crystal & space group & functional & remark & energy of mixing from SiO2 and GeO2 in the C2/c structure [meV/atom] \\
\hline
Si$_{3}$GeO$_{8}$ & No. 9 & mBEEF & doubtful: it includes the strain energy of another functional's geometry & 7.012 \\
SiGeO$_{4}$ & No. 15 & HSE & doubtful: it includes the strain energy of another functional's geometry & 9.229 \\
SiGe5O12 & P1 & LDA & doubtful: it includes the strain energy of another functional's geometry & 7.066 \\